{"formula": "ThIrGa", "sg": "P-62m", "xc": "r2SCAN meta-GGA", "nearest neighbours (Ir–Ga) [Å]": 2.65, "nearest neighbours (Th–Ir) [Å]": 2.98}
{"formula": "CaY2Se4", "sg": "P2/m", "xc": "r²SCAN+rVV10", "nearest neighbours (Y–Se) [Å]": 2.82, "nearest neighbours (Ca–Se) [Å]": 2.91}